{"compound": "clean MgO(100)", "system": "surface Mg atom (bonded to 5 O, and to Cl of the adsorbate; level with the adsorbate-free surface's top heavy atom) beside intact adsorbed SiMe3Cl, coverage 0.71 per nm²", "method": "r²SCAN ΔSCF on r²SCAN+rVV10 geometries", "remark": "its lab check passed, but had no case like this; at best metastable, as a reacted form is lower", "ΔBE(Mg 2p3/2) vs. the substrate peak [eV]": 0.61, "Mg 2p3/2 initial-state shift vs. the substrate line [eV]": 0.45, "final-state (screening) contribution to the Mg 2p3/2 binding energy shift from the substrate line [eV]": 0.16}